When the product complex of the gas-phase ligand exchange Ni(CH2CHCH2)Cp + Si2H6 → NiHCp + CH2CHCH2SiH2SiH3 (spin-zero state) is calculated with ωB97X-D3(BJ), the r_Si–C (bond formed during the reaction) is 1.89 Å and the Si-C MBO (bond formed on reaction) is 1.00.
When the SiF2Cl + Cl channel of gas-phase SiF2Cl2 dissociation is calculated with B2GP-PLYP-D3(BJ)//ωB97X-D3(BJ) (remark: not checked against measurements), the bond dissociation energy at 0 K is 4.84 eV.
We ran LAK ΔSCF on r2SCAN geometries on a Ga atom (neighbours O at 1.81, 1.85 and 1.89 Å; H at 1.60 Å; nearest metal Ga at 3.18 Å; 1.6 Å from the defect) at an O vacancy holding two H (charge +2; as one H on metal and a hydroxyl; the missing O was bonded to 1 In, 1 Ga and 1 Zn; nearest metals Ga at 1.8 Å, In at 2.4 Å, Zn at 2.5 Å, Zn at 3.0 Å and Ga at 3.6 Å) in am-InGaZnO4 (remark: not checked against measurements; a learned potential made the glass; without the cell's charged background, about 0.2 eV higher per unit of positive charge) and found that its Ga 2p core-level binding energy shift relative to the Ga average in the defect-free film is 0.42 eV.
When the reaction Al(hfac)* → Al* + hfac* on Rh(211) (hfac: hexafluoroacetylacetonate) is calculated with harmonic transition-state theory on RPBE//rev-vdW-DF2 (remark: a much lower path may exist), the log10 of the forward rate coefficient in s⁻¹ at 200 °C is -3.3, the log10 of the forward rate coefficient in s⁻¹ at 300 °C is -0.3, the log10 of the forward rate coefficient in s⁻¹ at 400 °C is 1.9 and the 300 °C reverse rate constant per site at unit coverages, log10(k/s⁻¹) is 12.8.
We ran ωB97M-V//ωB97X-D3(BJ) on gaseous GaCl3(thf) (name: trichloro(tetrahydrofuran)gallium) and found that its energy of the optimised cation relative to the vertically ionised molecule is -0.93 eV.
We ran LC-ωPBE-D3(BJ)/SMD//B3LYP-D4 on the cleavage of the Si–O bond by aqueous H2PO4⁻ in the Si(OH)3-OSiH3 cluster model of SiO2 (3 additional explicit water molecules, 1 M etchant, associative pathway, not the lowest path found) (remark: this method missed its lab check) and found that its Gibbs free energy barrier at 25 °C (largest rise from the reactants or any preceding minimum) is 60.5 kJ/mol.
When [Sb(H3SiO4)(OH)2(H2O)] in water (seesaw, singlet, ligand bound by 1 O, protonated at O ×3; ligand, in any protonation state: silicate) is calculated with B3LYP-D4/C-PCM with no outer waters, the O-H bond distance (most positive H) is 0.971 Å, the zero-point energy correction is 256.4 kJ/mol and the coordination number of antimony is 4.
We ran ωB97M-V//ωB97X-D3(BJ) on the gas-phase dissociation CuCl(py)⁻ → Cu(py)⁻ (as loosely held pieces) + Cl (py: pyridine) (remark: not checked against measurements) and found that its dissociation energy at 0 K is 5.03 eV.